First-principles data

According to HSE06 with independent particles, the cesium gadolinium selenide CsGdSe4 [No. 125] has an electronic dielectric constant ε∞ (HSE06, IPA) of 6.22 and a HSE06 absorption coefficient at 193 nm of 92.43 per μm. According to HSE06 with independent particles, the lithium strontium antimonide LiSrSb [No. 62] has an electronic dielectric constant ε∞ (HSE06, IPA) of 8.42 and a HSE06 absorption coefficient at 193 nm of 122.32 per μm. At the HSE06 with independent particles level, Ag2CdSiO4 [I-4] shows an electronic dielectric constant ε∞ (HSE06, IPA) of 3.79 and a HSE06 absorption coefficient at 248 nm of 17.10 per μm. At the HSE06 with independent particles level, GaSiO3 [No. 1] (wavelength: 248) shows an electronic dielectric constant ε∞ (HSE06, IPA) of 2.87 and an Abbe number νd calculated with HSE06 bands of 33.9. At the HSE06 with independent particles level, the holmium chromium oxide HoCrO4 [No. 141] shows an electronic dielectric constant ε∞ (HSE06, IPA) of 4.39 and a HSE06 absorption coefficient at 193 nm of 44.42 per μm. At the HSE06 with independent particles level, spinel ZnFe2O4 [No. 227] shows an electronic dielectric constant ε∞ (HSE06, IPA) of 4.25 and a HSE06 absorption coefficient at 193 nm of 71.38 per μm. According to HSE06 with independent particles, the cesium lanthanum copper selenide CsLa2CuSe4 [No. 63] has an electronic dielectric constant ε∞ (HSE06, IPA) of 5.73 and a HSE06 absorption coefficient at 248 nm of 61.04 per μm. According to HSE06 with independent particles, the titanium niobium oxide TiNb3O6 [No. 148] (wavelength: 589) has an electronic dielectric constant ε∞ (HSE06, IPA) of 8.27. At the HSE06 with independent particles level, Cu2InAlSe2S2 [No. 1] shows an electronic dielectric constant ε∞ (HSE06, IPA) of 6.17 and a HSE06 absorption coefficient at 248 nm of 45.91 per μm. According to HSE06 with independent particles, the strontium plutonium nitride Sr3PuN4 [No. 42] has an electronic dielectric constant ε∞ (HSE06, IPA) of 6.18 and a HSE06 absorption coefficient at 248 nm of 53.25 per μm. According to HSE06 with independent particles, the barium manganese bismuth fluoride BaMnBiF [No. 129] has an electronic dielectric constant ε∞ (HSE06, IPA) of 7.66 and a HSE06 absorption coefficient at 193 nm of 109.77 per μm. According to HSE06 with independent particles, the yttrium copper telluride YCu3Te3 [No. 148] has an electronic dielectric constant ε∞ (HSE06, IPA) of 9.81 and a HSE06 absorption coefficient at 193 nm of 116.00 per μm. According to HSE06 with independent particles, Cu2CdSiTeSe3 [No. 8] has an electronic dielectric constant ε∞ (HSE06, IPA) of 7.36 and a HSE06 absorption coefficient at 248 nm of 85.30 per μm. According to HSE06 with independent particles, the silver zinc indium telluride AgZn2InTe4 [No. 121] has an electronic dielectric constant ε∞ (HSE06, IPA) of 7.56 and a HSE06 absorption coefficient at 248 nm of 97.34 per μm. At the HSE06 with independent particles level, Mg2VO4 [I41/amd] shows an electronic dielectric constant ε∞ (HSE06, IPA) of 3.60 and a HSE06 absorption coefficient at 193 nm of 29.02 per μm. According to HSE06 with independent particles, GdSeF [No. 129] has an electronic dielectric constant ε∞ (HSE06, IPA) of 5.88 and a HSE06 absorption coefficient at 248 nm of 50.40 per μm. According to HSE06 with independent particles, Ag2CdSiTe3S [No. 8] has an electronic dielectric constant ε∞ (HSE06, IPA) of 7.34 and a HSE06 absorption coefficient at 248 nm of 88.67 per μm. At the HSE06 with independent particles level, the magnesium mercury cadmium selenide MgHg2CdSe4 [No. 121] shows an electronic dielectric constant ε∞ (HSE06, IPA) of 6.50 and a HSE06 absorption coefficient at 248 nm of 40.98 per μm.